Calculated properties

LDA predicts that monoclinic selenium monosulfide (SeS) (P2) has an effective mass of electrons of 0.17 m_e.